According to PBEsol, at 300 K with vibrations, Tb2PbC (P63/mmc, #194) has an atomic volume at 300 K with phonon contributions (PBEsol) of 22.80 Å³/atom.
According to PBEsol, at 300 K with vibrations, ZnPd2AuO6 (Cmmm, #65) has an atomic volume at 300 K with phonon contributions (PBEsol) of 11.41 Å³/atom.
At the PBEsol, at 300 K with vibrations level, K2Mo3As3 (P-6m2) shows an atomic volume at 300 K with phonon contributions (PBEsol) of 24.71 Å³/atom.
At the PBEsol, at 300 K with vibrations level, CeCo6Ni6B6 (R-3m, #166) shows an atomic volume at 300 K with phonon contributions (PBEsol) of 9.78 Å³/atom.
At the PBEsol, at 300 K with vibrations level, ErMg3 (Fm-3m, #225) shows an atomic volume at 300 K with phonon contributions (PBEsol) of 23.98 Å³/atom.
At the PBEsol, at 300 K with vibrations level, Pr3Ta2N6 (I4/mmm) shows an atomic volume at 300 K with phonon contributions (PBEsol) of 14.78 Å³/atom.
According to PBEsol, at 300 K with vibrations, MgPd5As (P4/mmm, #123) has an atomic volume at 300 K with phonon contributions (PBEsol) of 15.60 Å³/atom.
According to PBEsol, at 300 K with vibrations, Er2Pd6Be (Fm-3m, #225) has an atomic volume at 300 K with phonon contributions (PBEsol) of 15.85 Å³/atom.